Calculated properties

According to vdW-DF3-opt2, LiHCO2·H2O in Amm2, orthorhombic has a formation energy of -1.27 eV per atom. According to DFT (PBEsol), Ti2ZnN MAX phase has a rise of the phonon-limited resistivity with temperature at 300 K of 0.39 % per K. At the DFT (r2SCAN) level, RhPS in P213, cubic shows a formation energy of -0.85 eV per atom. According to DFT (r2SCAN), Ti6CO2 in P-31m, trigonal has a net magnetic moment of 0.00 μB per atom. According to PBEsol, harmonic, ThIr2BeB in I4mm, tetragonal (element: Ir) has a root-mean-square displacement of Ir along one axis at 298 K by PBEsol of 0.055 Å. At the DFT (r2SCAN) level, CsLiWO4 in Cc, monoclinic shows a net magnetic moment of 0.00 μB per atom. At the r2SCAN, of the electrons alone, at long wavelengths level, PbSiTe3 in Cmc21, orthorhombic shows a birefringence of 0.534 and a refractive index of 3.173. At the DFT (r2SCAN) level, Li2Se in Pnma, orthorhombic shows a density of 3.07 g/cm³, an energy above competing phases of 55 meV/atom and a cohesive energy of 3.27 eV/atom. Experimentally, Li2Se (Fm-3m) has a cohesive energy of 224 kcal/mol, or 3.24 eV per atom (298 K). Experimentally, Li2Se (fluorite, Fm-3m) has a density of 2.83 g/cm³ (X-ray).